First-principles data

- Cs2CuAuCl2Br4 (space group I4/mmm): LDA conduction-band effective mass 0.50 m_e